Computed values

compound  space group  system  method  remark  result
monoclinic HfO2  P21/c  Fe on Hf's site, in its lowest form at each charge  r2SCAN  the spin is unsure; the supercell may bias an open shell's anisotropy; not checked against measurements  algebraically smallest eigenvalue of Pij, the elastic dipole tensor, in the 0 charge state (positive if the crystal expands) -10.2 eV; second-largest principal component of the elastic dipole tensor for charge state 0 (positive if the defect expands the lattice) -4.4 eV; largest principal value of the elastic dipole tensor in charge state 0 (positive for lattice expansion) 0.3 eV
WC-type tantalum(III) nitride  -  Sb_Ta  PBEsol  a doubtful electronic state; not checked against measurements  minimum principal component of the elastic dipole tensor (positive = expansive) 7.6 eV; second-largest principal component of the elastic dipole tensor (positive if the defect expands the lattice) 7.6 eV; largest principal value of the elastic dipole tensor (positive for lattice expansion) 17.5 eV
rutile GeO2  P42/mnm  N on O's site next to a vacancy of O, in its lowest form at each charge  r2SCAN  not checked against measurements  lowest eigenvalue of the elastic dipole tensor in charge state +1, with the Fermi level at the VBM (positive for lattice expansion) 0.5 eV; second-largest principal value of the elastic dipole tensor Pij at q = +1 with the Fermi level at the valence band edge (positive sign for expansion) 6.8 eV; largest eigenvalue of the defect force-dipole tensor at charge +1, with the Fermi level at the valence band edge (positive when the defect expands the lattice) 9.9 eV
α-aluminium oxide  R-3c  Ir_Al, charge-state-specific ground-state geometry  r2SCAN  the supercell may bias an open shell's anisotropy; not checked against measurements  lowest eigenvalue of the elastic dipole tensor in charge state +1, with the Fermi level at the VBM (positive for lattice expansion) 8.7 eV; second-largest principal value of the elastic dipole tensor Pij at q = +1 with the Fermi level at the valence band edge (positive sign for expansion) 8.7 eV; largest eigenvalue of the defect force-dipole tensor at charge +1, with the Fermi level at the valence band edge (positive when the defect expands the lattice) 15.8 eV
beta-Ga2O3  C2/m  interstitial K, in the lowest form on its migration path  HSE06  a rival form or path lies close; not checked against measurements  lowest eigenvalue of the elastic dipole tensor in charge state +1, with the Fermi level at the VBM (positive for lattice expansion) 18.8 eV; second-largest principal value of the elastic dipole tensor Pij at q = +1 with the Fermi level at the valence band edge (positive sign for expansion) 21.9 eV; largest eigenvalue of the defect force-dipole tensor at charge +1, with the Fermi level at the valence band edge (positive when the defect expands the lattice) 34.0 eV
4H-carborundum  -  B_C–F_i pair, charge-state-specific ground-state geometry  HSE06  not checked against measurements  lowest eigenvalue of the elastic dipole tensor in charge state +1, with the Fermi level at the VBM (positive for lattice expansion) 11.4 eV; second-largest principal value of the elastic dipole tensor Pij at q = +1 with the Fermi level at the valence band edge (positive sign for expansion) 17.5 eV; largest eigenvalue of the defect force-dipole tensor at charge +1, with the Fermi level at the valence band edge (positive when the defect expands the lattice) 29.8 eV
diamond-cubic Ge  Fd-3m  C on Ge's site next to interstitial F, in its lowest form at each charge  HSE06  -  lowest eigenvalue of the elastic dipole tensor in charge state +1, with the Fermi level at the VBM (positive for lattice expansion) -8.6 eV; second-largest principal value of the elastic dipole tensor Pij at q = +1 with the Fermi level at the valence band edge (positive sign for expansion) -8.3 eV; largest eigenvalue of the defect force-dipole tensor at charge +1, with the Fermi level at the valence band edge (positive when the defect expands the lattice) 2.7 eV
monoclinic ZrO2  P21/c  C on O's site next to C on O's site, in its lowest form at each charge  r2SCAN  the supercell may bias an open shell's anisotropy; not checked against measurements  lowest eigenvalue of the elastic dipole tensor in charge state +1, with the Fermi level at the VBM (positive for lattice expansion) -1.2 eV; second-largest principal value of the elastic dipole tensor Pij at q = +1 with the Fermi level at the valence band edge (positive sign for expansion) 1.7 eV; largest eigenvalue of the defect force-dipole tensor at charge +1, with the Fermi level at the valence band edge (positive when the defect expands the lattice) 7.7 eV
diamond cubic Si  Fd-3m  N on Si's site next to interstitial F, in its lowest form at each charge  DD-r2SCAN  -  algebraically smallest eigenvalue of Pij, the elastic dipole tensor, in the 0 charge state (positive if the crystal expands) -17.0 eV; second-largest principal component of the elastic dipole tensor for charge state 0 (positive if the defect expands the lattice) -15.3 eV; largest principal value of the elastic dipole tensor in charge state 0 (positive for lattice expansion) 14.5 eV
ordered Hf0.5Zr0.5O2  Pc  Ar_i, ordered alloy, lowest-energy configuration along the migration path  r2SCAN  depends on the cell's size; a rival form or path lies close; not checked against measurements  algebraically smallest eigenvalue of Pij, the elastic dipole tensor, in the 0 charge state (positive if the crystal expands) 17.1 eV; second-largest principal component of the elastic dipole tensor for charge state 0 (positive if the defect expands the lattice) 24.1 eV; largest principal value of the elastic dipole tensor in charge state 0 (positive for lattice expansion) 34.4 eV
gallium monophosphide (GaP)  -  Si_Ga–H_i pair, charge-state-specific ground-state geometry  DD-r2SCAN  not checked against measurements  algebraically smallest eigenvalue of Pij, the elastic dipole tensor, in the 0 charge state (positive if the crystal expands) -2.7 eV; second-largest principal component of the elastic dipole tensor for charge state 0 (positive if the defect expands the lattice) 0.0 eV; largest principal value of the elastic dipole tensor in charge state 0 (positive for lattice expansion) 0.0 eV
zinc monoxide (ZnO)  -  Cu_Zn, charge-state-specific ground-state geometry  r2SCAN  not checked against measurements  lowest eigenvalue of the elastic dipole tensor in charge state +1, with the Fermi level at the VBM (positive for lattice expansion) -0.5 eV; second-largest principal value of the elastic dipole tensor Pij at q = +1 with the Fermi level at the valence band edge (positive sign for expansion) -0.5 eV; largest eigenvalue of the defect force-dipole tensor at charge +1, with the Fermi level at the valence band edge (positive when the defect expands the lattice) 1.4 eV
c-indium sesquioxide  -  Sn_In, charge-state-specific ground-state geometry  DD-r2SCAN  not checked against measurements  lowest eigenvalue of the elastic dipole tensor in charge state +1, with the Fermi level at the VBM (positive for lattice expansion) -2.9 eV; second-largest principal value of the elastic dipole tensor Pij at q = +1 with the Fermi level at the valence band edge (positive sign for expansion) -2.9 eV; largest eigenvalue of the defect force-dipole tensor at charge +1, with the Fermi level at the valence band edge (positive when the defect expands the lattice) -1.1 eV
molybdenum (Mo)  -  Pd_Mo–Vac_Mo pair, in the lowest-energy configuration along its migration path  PBEsol  this method missed its lab check  minimum principal component of the elastic dipole tensor (positive = expansive) -14.3 eV; second-largest principal component of the elastic dipole tensor (positive if the defect expands the lattice) -11.3 eV; largest principal value of the elastic dipole tensor (positive for lattice expansion) -11.3 eV
elemental ruthenium (Ru)  -  Si_Ru–Vac_Ru pair, in the lowest-energy configuration along its migration path  RPBE  a rival form or path lies close; the same calculation in PBEsol missed its lab check  minimum principal component of the elastic dipole tensor (positive = expansive) -11.5 eV; second-largest principal component of the elastic dipole tensor (positive if the defect expands the lattice) -9.6 eV; largest principal value of the elastic dipole tensor (positive for lattice expansion) -6.4 eV
zinc-blende boron nitride  -  B_N, charge-state-specific ground-state geometry  HSE06  not checked against measurements  lowest eigenvalue of the elastic dipole tensor in charge state -1, with the Fermi level at the VBM (positive for lattice expansion) 7.2 eV; second-largest principal value of the elastic dipole tensor Pij at q = -1 with the Fermi level at the valence band edge (positive sign for expansion) 14.4 eV; largest eigenvalue of the defect force-dipole tensor at charge -1, with the Fermi level at the valence band edge (positive when the defect expands the lattice) 14.4 eV
rhombohedral LaAlO3  R-3c  interstitial B, in the lowest form on its migration path  r2SCAN  rough, as the host's stress is far from linear; a rival form or path lies close; depends on the cell's size; not checked against measurements  lowest eigenvalue of the elastic dipole tensor in charge state +3, with the Fermi level at the VBM (positive for lattice expansion) 7.4 eV; second-largest principal value of the elastic dipole tensor Pij at q = +3 with the Fermi level at the valence band edge (positive sign for expansion) 15.0 eV; largest eigenvalue of the defect force-dipole tensor at charge +3, with the Fermi level at the valence band edge (positive when the defect expands the lattice) 38.2 eV
aluminium nitride (AlN)  -  Zn_Al–Vac_Al pair, in the lowest-energy configuration along its migration path  PBEsol  the pair may not be bound; a rival form or path lies close; not checked against measurements  lowest eigenvalue of the elastic dipole tensor in charge state -4, with the Fermi level at the VBM (positive for lattice expansion) -13.0 eV; second-largest principal value of the elastic dipole tensor Pij at q = -4 with the Fermi level at the valence band edge (positive sign for expansion) 31.0 eV; largest eigenvalue of the defect force-dipole tensor at charge -4, with the Fermi level at the valence band edge (positive when the defect expands the lattice) 31.1 eV
alpha-quartz silicon(IV) oxide  P3221  Zn_i, in the lowest-energy configuration along its migration path  PBEsol  not checked against measurements  lowest eigenvalue of the elastic dipole tensor in charge state +2, with the Fermi level at the VBM (positive for lattice expansion) -1.1 eV; second-largest principal value of the elastic dipole tensor Pij at q = +2 with the Fermi level at the valence band edge (positive sign for expansion) -0.1 eV; largest eigenvalue of the defect force-dipole tensor at charge +2, with the Fermi level at the valence band edge (positive when the defect expands the lattice) 2.6 eV
wurtzite GaN  P63mc  Li on Ga's site, in its lowest form at each charge  DD-r2SCAN  not checked against measurements  lowest eigenvalue of the elastic dipole tensor in charge state -1, with the Fermi level at the VBM (positive for lattice expansion) 2.5 eV; second-largest principal value of the elastic dipole tensor Pij at q = -1 with the Fermi level at the valence band edge (positive sign for expansion) 3.7 eV; largest eigenvalue of the defect force-dipole tensor at charge -1, with the Fermi level at the valence band edge (positive when the defect expands the lattice) 3.7 eV
indium gallium zinc oxide (InGaZnO4)  P2/m  Li_Zn–Sn_In pair, cation-ordered structure, lowest-energy configuration for each charge state  HSEsol  not checked against measurements  algebraically smallest eigenvalue of Pij, the elastic dipole tensor, in the 0 charge state (positive if the crystal expands) -5.4 eV; second-largest principal component of the elastic dipole tensor for charge state 0 (positive if the defect expands the lattice) -4.8 eV; largest principal value of the elastic dipole tensor in charge state 0 (positive for lattice expansion) -4.1 eV
anatase titanium(IV) oxide  -  Cu_i, in the lowest-energy configuration along its migration path  PBEsol  the supercell may bias an open shell's anisotropy; not checked against measurements  lowest eigenvalue of the elastic dipole tensor in charge state +2, with the Fermi level at the VBM (positive for lattice expansion) 7.6 eV; second-largest principal value of the elastic dipole tensor Pij at q = +2 with the Fermi level at the valence band edge (positive sign for expansion) 11.5 eV; largest eigenvalue of the defect force-dipole tensor at charge +2, with the Fermi level at the valence band edge (positive when the defect expands the lattice) 11.5 eV
C  Fd-3m  Ag on C's site, in its lowest form at each charge  r2SCAN  the spin is unsure  lowest eigenvalue of the elastic dipole tensor in charge state +1, with the Fermi level at the VBM (positive for lattice expansion) 29.6 eV; second-largest principal value of the elastic dipole tensor Pij at q = +1 with the Fermi level at the valence band edge (positive sign for expansion) 42.8 eV; largest eigenvalue of the defect force-dipole tensor at charge +1, with the Fermi level at the valence band edge (positive when the defect expands the lattice) 42.8 eV
β-Si3N4  P63/m  interstitial N, in its lowest form at each charge  HSE06  not checked against measurements  lowest eigenvalue of the elastic dipole tensor in charge state -1, with the Fermi level at the VBM (positive for lattice expansion) 0.9 eV; second-largest principal value of the elastic dipole tensor Pij at q = -1 with the Fermi level at the valence band edge (positive sign for expansion) 13.0 eV; largest eigenvalue of the defect force-dipole tensor at charge -1, with the Fermi level at the valence band edge (positive when the defect expands the lattice) 22.2 eV
fluorite-type CoSi2  Fm-3m  Au on Co's site next to a vacancy of Co, in the lowest form on its migration path  PBEsol  not checked against measurements  minimum principal component of the elastic dipole tensor (positive = expansive) 6.5 eV; second-largest principal component of the elastic dipole tensor (positive if the defect expands the lattice) 8.8 eV; largest principal value of the elastic dipole tensor (positive for lattice expansion) 9.0 eV
MnP-type nickel monosilicide  -  Be_Ni  r2SCAN  not checked against measurements  minimum principal component of the elastic dipole tensor (positive = expansive) -1.4 eV; second-largest principal component of the elastic dipole tensor (positive if the defect expands the lattice) 0.3 eV; largest principal value of the elastic dipole tensor (positive for lattice expansion) 2.3 eV
C-type yttrium(III) oxide  -  Si_Y–Vac_O pair, charge-state-specific ground-state geometry  DD-r2SCAN  not checked against measurements  lowest eigenvalue of the elastic dipole tensor in charge state +3, with the Fermi level at the VBM (positive for lattice expansion) -16.0 eV; second-largest principal value of the elastic dipole tensor Pij at q = +3 with the Fermi level at the valence band edge (positive sign for expansion) -8.3 eV; largest eigenvalue of the defect force-dipole tensor at charge +3, with the Fermi level at the valence band edge (positive when the defect expands the lattice) -3.8 eV
gallium monoarsenide (GaAs)  -  H_i, charge-state-specific ground-state geometry  DD-r2SCAN  -  lowest eigenvalue of the elastic dipole tensor in charge state +1, with the Fermi level at the VBM (positive for lattice expansion) 4.7 eV; second-largest principal value of the elastic dipole tensor Pij at q = +1 with the Fermi level at the valence band edge (positive sign for expansion) 4.7 eV; largest eigenvalue of the defect force-dipole tensor at charge +1, with the Fermi level at the valence band edge (positive when the defect expands the lattice) 8.6 eV
fluorite-type nickel disilicide  -  As_Si–Vac_Si pair, in the lowest-energy configuration along its migration path  PBEsol  not checked against measurements  minimum principal component of the elastic dipole tensor (positive = expansive) -7.5 eV; second-largest principal component of the elastic dipole tensor (positive if the defect expands the lattice) -6.1 eV; largest principal value of the elastic dipole tensor (positive for lattice expansion) -3.1 eV
cuprite dicopper oxide  -  N_O–H_i pair, charge-state-specific ground-state geometry  HSE06  not checked against measurements  algebraically smallest eigenvalue of Pij, the elastic dipole tensor, in the 0 charge state (positive if the crystal expands) -0.7 eV; second-largest principal component of the elastic dipole tensor for charge state 0 (positive if the defect expands the lattice) 1.6 eV; largest principal value of the elastic dipole tensor in charge state 0 (positive for lattice expansion) 2.7 eV
magnesium monoxide (MgO)  -  B_Mg, charge-state-specific ground-state geometry  r2SCAN  not checked against measurements  lowest eigenvalue of the elastic dipole tensor in charge state +1, with the Fermi level at the VBM (positive for lattice expansion) 1.3 eV; second-largest principal value of the elastic dipole tensor Pij at q = +1 with the Fermi level at the valence band edge (positive sign for expansion) 1.3 eV; largest eigenvalue of the defect force-dipole tensor at charge +1, with the Fermi level at the valence band edge (positive when the defect expands the lattice) 7.6 eV
zinc telluride (ZnTe)  -  H_i, in the lowest-energy configuration along its migration path  HSE06  a rival form or path lies close; not checked against measurements  lowest eigenvalue of the elastic dipole tensor in charge state -1, with the Fermi level at the VBM (positive for lattice expansion) 0.4 eV; second-largest principal value of the elastic dipole tensor Pij at q = -1 with the Fermi level at the valence band edge (positive sign for expansion) 1.7 eV; largest eigenvalue of the defect force-dipole tensor at charge -1, with the Fermi level at the valence band edge (positive when the defect expands the lattice) 2.0 eV